* ordered In₀.₅Al₀.₅P₀.₅As₀.₅ in Pm, monoclinic, +3% strain along the [010] axis, no transverse cell relaxation: HSE06@PBE calculated smallest direct gap 1.526 eV
* Ge4SSe2Te in Pm: HSE06@PBE calculated smallest direct gap 0.944 eV